{"compound": "BaYCuTeSe2", "space_group": "Cmcm, #63", "method": "r2SCAN+rVV10", "E(VB) − E(VB−1) [eV]": 0.10}
{"compound": "La2Cu3 intermetallic", "space_group": "Cmcm, #63", "method": "DFT (r2SCAN)", "elastic shear modulus [GPa]": 13.7, "Young's modulus of elasticity [GPa]": 37.9, "Poisson's ratio (μ)": 0.39, "volumetric mass density [g/cc]": 6.93, "B [GPa]": 55.5, "elastic anisotropy (universal index)": 0.38}